Ru$_{3}$MnLa$_{2}$As$_{4}$ (P-4m2), cell parameters taken from La$_{2}$MnCo$_{3}$As$_{4}$; PBEsol; magnetization M 0.20 Bohr magnetons per atom
Co$_{4}$Si (I4/m), FM ordering; PBEsol; magnetization M 0.81 Bohr magnetons per atom
TmLiS$_{2}$ (R-3m); LDA+U (remark: doubtful: the run may have ended in a false, metastable or unconverged electronic or spin state); magnetization M 0.45 Bohr magnetons per atom
AuNi$_{3}$C (Pm-3m), cell parameters taken from Ni$_{3}$AuO; PBEsol; magnetization M 0.11 Bohr magnetons per atom
Pd$_{3}$Co$_{5}$ (Pmm2); TASK; magnetization M 1.36 Bohr magnetons per atom
InFe$_{2}$Ti (P4/mmm), udud magnetic order; AM05; magnetization M 0.00 Bohr magnetons per atom
AlIn$_{2}$MnO$_{6}$ (R3); LDA; magnetization M 0.40 Bohr magnetons per atom
MoV$_{2}$Te$_{6}$ (P-1); BEEF-vdW; magnetization M 0.16 Bohr magnetons per atom
InFe$_{3}$ (P6$_{3}$/mmc), ↑↑↓ spin order; rev-vdW-DF2; magnetization M 0.32 Bohr magnetons per atom
Cr$_{2}$CoSe$_{4}$ (C2/m); LDA (remark: doubtful); magnetization M 0.60 Bohr magnetons per atom
PdNi2In (P4/mmm), +2% biaxial strain in the (001) plane, other dimensions held; r2SCAN; magnetization M 0.21 Bohr magnetons per atom
CrPTe3 (C2/m), -1% biaxial strain in the (001) plane; LDA; magnetization M 0.55 Bohr magnetons per atom